First-principles data

Crystal & Symmetry & Case & Method & Remark & Result \\
\hline
Mn3Ge & P63/mmc & Sb substituting for Ge, 1 in 6 & HSE06 & - & electronic density of states near the Fermi level (within about 0.4 eV) 0.505 states/eV per atom; spin polarisation near the Fermi level -53.41 %; net spin magnetic moment per cell 75.46 Bohr magnetons; largest single-site spin moment (m_max) 4.289 Bohr magnetons \\
Zr5Sb3 & P63/mcm, no. 193 & neutral Zr(i) defect, 32-atom cell, Zr-rich & r2SCAN-L & doubtful: it includes the strain energy of another functional's geometry & energy of formation 1.3 eV \\
KHO & P21/c, no. 14 & Na(K) defect, 1 in 24 & LDA & doubtful: it includes the strain energy of another functional's geometry & ΔE_sub 0.2 eV \\
B2NP & Pmn21, no. 31 & - & HSE06 & - & V/N 9 Å³ per atom \\
FeCo4Ni2 & Cm, no. 8 & - & PBEsol & - & net spin moment 1.4 μB/atom \\
Mo2Rh3Co3 & P-6m2 & neutral Mo vacancy (site 2 of 2), 24-atom cell & PBEsol+DMFT & - & largest screened d-shell local moment in the paramagnetic phase 0.657 Bohr magnetons; maximum equal-time d-shell moment 1.798 Bohr magnetons \\
YPd2Zn4 & P42/mnm, no. 136 & neutral V(Pd) defect, 28-atom cell & SOGGA & - & electronic density of states near the Fermi level (within about 0.4 eV) 0.397 states/eV per atom \\
Cd3HgSe2Te2 & Pm, no. 6 & P(Se) defect (next to 3 Cd and 1 Hg), 1 in 8 & r2SCAN & - & a 7.787 Å; b lattice parameter 4.472 Å; c-axis lattice parameter 7.729 Å; average distance from the dopant site to its 4 nearest neighbors 2.501 Å; relative variation of the volume per atom -1.060 % \\
RbLuO2 & P63/mmc, no. 194 & neutral Cu(i) defect, 32-atom cell, from the pure elements & r2SCAN & - & energy of formation 5.6 eV \\
Ti8Pd2CoCu & C2/m, no. 12 & - & MACE-MPA-0 (machine-learned potential) & - & E_form -0.3 eV per atom \\
CuAlGe & F-43m & - & PET-MAD-S 1.6 (machine-learned potential) & without LO-TO splitting & maximum zone-center phonon frequency (no LO-TO splitting) 248 1/cm \\
SrHOBr & C2/m & (010) surface, 10.6 Å film & HSE06 & - & surface energy γ 0.4 J/m2 \\